Task: estimate the isotropic Eliashberg theory in PBEsol result for CHg2Th3 [Pmmn].
Answer: superconducting temperature by isotropic Eliashberg theory 0.6 K